First-principles data

At the DFT (r2SCAN) level, Al substituting for Ni at the Σ7 (321)[-111] symmetric tilt grain boundary in CsCl-type NiAl (one antisite atom per 0.92 nm²) (remark: not checked against measurements) shows a segregation energy from a substitutional site in bulk NiAl (negative if bound) (most stable site) of -0.89 eV.